DFT results

Hf$_2$Sn$_2$S$_3$Se$_5$ (#8), ultrathin sheet, layer count 1 by rev-vdW-DF2 (remark: doubtful: it includes the strain energy of another functional's geometry) => heat of formation -0.86 eV per atom
Ba$_2$Zr$_6$BCl$_{17}$ (#87) by DFT-PBE (remark: doubtful: it includes the strain energy of another functional's geometry) => heat of formation -1.99 eV per atom